At the rev-vdW-DF2//r2SCAN+rVV10 level, the etch step (*O)SiF3 + CF3(g) → *O• + SiF3(CF3)(g) (CF3• breaking the last Si-O back bond, from the Si side; once the site has reacted with 2 HF) on amorphous SiO₂ surface with an F coverage of 4.1 nm⁻² (initial bond lengths at one Si site: Si–F 1.56, 1.57, 1.57 Å, Si–O 1.60 Å, cell area 1.45 nm²) (remark: r2SCAN+rVV10 missed its lab check on barriers; a lower path may exist; one patch of a glass that a learned potential made; one site of one small amorphous model; semilocal DFT tends to lower or remove radicals' barriers; the surface is metastable, as it has a lower form) shows an activation barrier (from the adsorbed state) of 2.69 eV and a transition-state energy (relative to the separated reactants) of 2.54 eV.

According to LDA, an α-In₂Se₃-type monolayer of AlInSSe₂ with Se-Al-S-In-Se stacking from the bottom (polarization-flipped form with the fourfold metal on top, at the lattice of the polar form with the fourfold metal at the bottom) (remark: not checked against measurements) has an energy relative to the polar form of 164.70 meV per 5-atom cell and an electrostatic potential step (vacuum above minus below) of 1.673 V.

At the HSE level, the near-interface V_Ga-3H complex at Al₂O₃ on GaN(0001) (interface 1 (Al₂O₃ on Ga-polar GaN(0001)), 0.8 Å into the GaN) (remark: one site in one model; the defect moves or rebonds away from this site; includes a wider rearrangement of the stack; not checked against measurements) shows a binding energy (positive if bound) relative to 3 free H atoms (charge +3 before and after) of 10.17 eV, a binding energy (positive if bound) relative to 3 free H atoms (charge +2 before and after) of 10.28 eV, a binding energy (positive if bound) relative to 3 free H atoms (charge +1 before and after) of 12.67 eV and a binding energy (positive if bound) relative to 3 free H atoms (Fermi level at mid-gap of GaN) of 13.57 eV.

At the r2SCAN+rVV10//rev-vdW-DF2 level, the unimolecular surface reaction Me-amd* → CH₃NC(CH₃)NCH₂* + H* on Co/Si-terminated CoSi₂(110) (Me-amd: N,N'-dimethylacetamidinate) (remark: not checked against measurements) shows a reaction energy (each species adsorbed separately) of -0.31 eV.

According to r2SCAN + T-matrix and Boltzmann transport, a substitutional zirconium impurity at the aluminum site (ZrAl) in alpha-alumina (neutral spin-1/2 defects at 1×10²⁰ cm⁻³, direction-averaged) (remark: this method missed its lab check; leaves out scattering by the defect's spin or reorientation) has a lattice thermal conductivity at 200 K of 42.8 W/(m K), a lattice thermal conductivity at 400 K of 20.6 W/(m K) and a lattice thermal conductivity at 600 K of 14.3 W/(m K).

According to r2SCAN+rVV10//rev-vdW-DF2, the reaction Zr(cyclo[CCHCHCHCH])* → Zr* + cyclo[CCHCHCHCH]* on Al-terminated D023-ZrAl3(110) (remark: this method puts whole depositions too far uphill) has a reaction energy (each species adsorbed separately) of 1.77 eV.

At the PBEsol on rescaled r2SCAN geometries level, helium in an interstitial position (Heᵢ) in Ti (titanium) (P6₃/mmc, hexagonal) (ground-state site, source gas: He) (remark: not checked against measurements) shows a solution energy (without zero-point energy) of 2.71 eV and a solution energy (with zero-point energy from r2SCAN) of 2.82 eV.

According to r2SCAN+rVV10//rev-vdW-DF2, the reaction Cu(Cp)* → Cu(cyclo[CCHCHCHCH])* + H* on Cu(111) (remark: this method puts whole depositions too far uphill; an adsorbate's ring lies on the surface, and has nearly left its metal) has a reaction energy (each species adsorbed separately) of 0.53 eV.

According to HSE06-D3//r2SCAN+rVV10, BF₃ adsorbed on a bare AlN(101̄0) slab (not dissociated, surface concentration 1.08E14 cm-2) (remark: not checked against measurements; at best metastable, as a reacted form is lower in r2SCAN+rVV10; a bond of the surface opens) has an adsorption energy (negative if bound) of -0.41 eV.

At the r²SCAN level, rhenium in an interstitial position (Reᵢ) in VN (vanadium nitride) (P6̄m2, hexagonal) (remark: not checked against measurements; it pushes an atom of V off its site) shows a solution energy (against bulk Re) of 11.73 eV.

At the B3LYP-D4/C-PCM level, the second transition state in the aqueous cleavage of the Si-O bond of Si(OH)3-OH by water (helped by acetic acid) (3 further explicit waters, etchant at 1 mol/L, associative path; at this point: Si-O breaks) shows a Si-O distance (bond to the leaving group) of 2.288 Å and a magnitude of the imaginary frequency of 162 cm-1.

According to r2SCAN+rVV10//rev-vdW-DF2, the reaction Mo(CH2CHCH2)Cp(CO)2* → Mo(cyclo[CCHCHCHCH])(CH2CHCH2)(CO)2* + H* on Mo(111) (remark: this method puts whole depositions too far uphill) has a reaction energy (each species adsorbed separately) of -0.14 eV.

At the PBE0-D3(BJ)/SMD//B3LYP-D4 level, the aqueous cleavage of the Al-N bond of Al(OH)F(H2O)-NHAl(OH)2(H2O) (a cluster model of AlN) by HCl (3 further explicit waters, etchant at 1 mol/L, its parts already together, a path on which the metal first binds the new group) (remark: this method missed its lab check; the change with temperature is unreliable; the metal has fewer neighbors than in many solids, so may react far more easily than its film; the metal may hold too few waters; ωB97M-V's barriers on metals are below measured ones; forms with a further bridge, which can be much lower, were left out) shows a log10 of the Eyring rate per bond in s⁻¹ (80 °C, 1 mol/L of preassociated etchant) of 0.3.

According to r2SCAN on r2SCAN+rVV10 geometries, osmium-doped 2H-MoS₂ (P63/mmc) at a doping level of 7.7×10²⁰ atoms/cm³ (4.17% Mo-site substitution) (bulk layered, fixed cell of the undoped crystal (r2SCAN+rVV10), periodic neutral dopants, C2v site, SOC excluded) (remark: not checked against measurements) has a shift on doping of the lowest level into which the valence band edge splits of -0.074 eV, a spectral weight of the lowest level into which the valence band edge splits of 86 %, a shift on doping of the second-lowest level into which the valence band edge splits of 0.194 eV and a spectral weight of the second-lowest level into which the valence band edge splits of 11 %.

At the LC-ωPBE-D3(BJ)/SMD//B3LYP-D4 with no outer waters level, the aqueous equilibrium [Pd(H₂O)₄]²⁺ + C₁₀H₁₂N₂O₈⁴⁻ ⇌ [Pd(C₁₀H₁₂N₂O₈)]²⁻ + 4 H₂O (ligand, in any protonation state: ethylenediaminetetraacetate) (remark: the same calculation in ωB97M-V/SMD missed its lab check; the method's mean absolute error on like measurements is 10.4 log units) shows a log10 of the binding constant at 25 °C of 57.5.

At the RPBE//rev-vdW-DF2 level, Al(CH₃)Cl₂ on Al/Cu-terminated θ-CuAl₂(101) (remark: the same calculation in rev-vdW-DF2 missed its lab check on binding energies) shows a harmonic free energy of adsorption at 10 Pa (200 °C) of 0.72 eV, a harmonic free energy of adsorption at 10 Pa (300 °C) of 0.98 eV and a harmonic free energy of adsorption at 10 Pa (400 °C) of 1.23 eV.